DFT results

ScAs2O4Cl [Amm2, #38] / DFT-r2SCAN / net magnetic moment μ 0.0 μB/atom